InI in #63, (010) facet, thickness t = 18.6 Å; LDA (VWN); computed direct band gap: 1.520 eV
Pt2SSe2Te in #156, two-dimensional structure, thickness 1 layer; PW91; computed direct band gap: 0.777 eV
HfSSe in P3m1, sheet, 4 layers; HSE06@PBE; computed direct band gap: 2.493 eV
rock salt KH, (001) facet, thickness t = 5.6 Å; HSE06 hybrid DFT (remark: doubtful: the cell, or its vacuum, may be too small for this result); computed direct band gap: 4.470 eV
InAs, film, in (110) orientation,, thickness ~13 Å, Sb replacing the outermost As atoms; HSE06@PBE; computed direct band gap: 0.690 eV
ordered Mg2Si0.5Ge0.5 in #166; DFT (PBE); computed direct band gap: 0.886 eV
CaRb2H4, film, in (001) orientation,, thickness ~15 Å, F replacing the outermost H atoms; HSE06 hybrid DFT; computed direct band gap: 4.101 eV
ZrS2 in #29, (100) facet, thickness t = 6.4 Å; optB88-vdW; computed direct band gap: 1.321 eV
BSbO4 in #82, (100) facet, thickness t = 7.2 Å; HSE06@PBE; computed direct band gap: 4.915 eV
YScN2 in P4/mmm, (110) surface, 9.5 Å film; WC (remark: doubtful: the gap is so narrow that the bands may be crossed or inverted); computed direct band gap: 0.055 eV
wurtzite ZnO, (10-10) facet, thickness t = 8.5 Å; DFT (PBE); computed direct band gap: 1.029 eV [lab value: bulk ZnO (wurtzite, P63mc): band gap = 3.4 eV (300 K)]
Si2GeN4 in #11, (010) facet, thickness t = 7.5 Å; DFT (PBE); computed direct band gap: 0.961 eV